Simulation summary

According to r²SCAN, LaNiPdGa$_{2}$ (space group P4/nmm, No. 129) has an unsigned quadrupole coupling constant (QCC) of Ni of 5.97 MHz, a highest nuclear quadrupole resonance frequency of nickel of 2.98 MHz, a principal EFG component V$_{zz}$ at the Pd site of 4.28 ×10²¹ V/m², a η$_{Q}$(Pd) of 0.00, an unsigned quadrupole coupling constant (QCC) of Pd of 68.3 MHz and a highest nuclear quadrupole resonance frequency of palladium of 20.5 MHz.
According to r²SCAN+rVV10, K$_{6}$HBr$_{3}$Cl$_{2}$ (space group C2/m, No. 12) has an unsigned quadrupole coupling constant (QCC) of Cl of 1.74 MHz and a highest nuclear quadrupole resonance frequency of chlorine of 0.871 MHz.
At the r²SCAN level, Rb$_{2}$Sr(CO$_{3}$)$_{2}$ (space group R$\bar{3}$m, No. 166) shows an unsigned quadrupole coupling constant (QCC) of O of 7.57 MHz and a highest nuclear quadrupole resonance frequency of oxygen of 2.01 MHz.
According to r²SCAN+U, Sr$_{8}$CoFe$_{7}$O$_{24}$ (space group Pm$\bar{3}$m, No. 221) has an unsigned quadrupole coupling constant (QCC) of Co of 196 MHz and a highest nuclear quadrupole resonance frequency of cobalt of 42.1 MHz.
At the r²SCAN level, BaIrPdGe$_{2}$ (space group I$\bar{4}$m2, No. 119) shows an unsigned quadrupole coupling constant (QCC) of Pd of 68.4 MHz, a highest nuclear quadrupole resonance frequency of palladium of 20.5 MHz, a principal EFG component V$_{zz}$ at the Ge site of 3.55 ×10²¹ V/m², a η$_{Q}$(Ge) of 0.75, an unsigned quadrupole coupling constant (QCC) of Ge of 16.8 MHz and a highest nuclear quadrupole resonance frequency of germanium of 2.68 MHz.
According to r²SCAN, LiSrTa$_{2}$O$_{6}$F (space group Imma, No. 74) has an unsigned quadrupole coupling constant (QCC) of Sr of 23.2 MHz, a highest nuclear quadrupole resonance frequency of strontium of 3.58 MHz, a principal EFG component V$_{zz}$ at the F site of 1.93 ×10²¹ V/m² and a η$_{Q}$(F) of 0.63.
According to r²SCAN, Nb6CoGa2 (space group P-62m) has an unsigned quadrupole coupling constant (QCC) of Ga of 22.6 MHz and a highest nuclear quadrupole resonance frequency of gallium of 11.3 MHz.
At the r²SCAN level, Zr$_{2}$Pt$_{2}$Al (space group P4/mbm, No. 127) shows an unsigned quadrupole coupling constant (QCC) of Al of 5.69 MHz and a highest nuclear quadrupole resonance frequency of aluminum of 1.71 MHz.
At the r²SCAN+rVV10 level, Sr$_{3}$GeO (space group Imma, No. 74) shows an unsigned quadrupole coupling constant (QCC) of O of 0.165 MHz and a highest nuclear quadrupole resonance frequency of oxygen of 0.048 MHz.
According to r²SCAN+U, Ba(VO)$_{2}$(HSeO$_{3}$)$_{2}$(SeO$_{3}$)$_{2}$ (space group P2$_{1}$/c, No. 14) has an unsigned quadrupole coupling constant (QCC) of V of 5.78 MHz, a highest nuclear quadrupole resonance frequency of vanadium of 1.24 MHz, a principal EFG component V$_{zz}$ at the H site of 2.89 ×10²¹ V/m², a η$_{Q}$(H) of 0.17, an unsigned quadrupole coupling constant (QCC) of H of 0.200 MHz and a highest nuclear quadrupole resonance frequency of hydrogen of 0.158 MHz.
At the r²SCAN+rVV10 level, NaHgBrF$_{2}$ (space group P2$_{1}$/m, No. 11) shows an unsigned quadrupole coupling constant (QCC) of Br of 289 MHz and a highest nuclear quadrupole resonance frequency of bromine of 145 MHz.
According to r²SCAN, ScGa$_{2}$Ge (space group P4/mmm, No. 123) has an unsigned quadrupole coupling constant (QCC) of Ga of 19.3 MHz, a highest nuclear quadrupole resonance frequency of gallium of 10.3 MHz, a principal EFG component V$_{zz}$ at the Ge site of 14.4 ×10²¹ V/m², a η$_{Q}$(Ge) of 0.00, an unsigned quadrupole coupling constant (QCC) of Ge of 68.3 MHz and a highest nuclear quadrupole resonance frequency of germanium of 11.4 MHz.
According to r²SCAN, Ba3Ga2TiO8 (space group P-3m1) has an unsigned quadrupole coupling constant (QCC) of Ti of 3.70 MHz and a highest nuclear quadrupole resonance frequency of titanium of 0.792 MHz.
According to r²SCAN+U, CaCrO$_{3}$ (space group C2/c, No. 15) has an unsigned quadrupole coupling constant (QCC) of Cr of 24.6 MHz and a highest nuclear quadrupole resonance frequency of chromium of 12.5 MHz.
According to r²SCAN, ScZrGa2 (space group Amm2) has an unsigned quadrupole coupling constant (QCC) of Zr of 7.04 MHz and a highest nuclear quadrupole resonance frequency of zirconium of 2.08 MHz.
At the r²SCAN+rVV10 level, Rb$_{3}$LaBi$_{2}$S$_{6}$ (space group C2/m, No. 12) shows an unsigned quadrupole coupling constant (QCC) of Bi of 10.6 MHz and a highest nuclear quadrupole resonance frequency of bismuth of 1.76 MHz.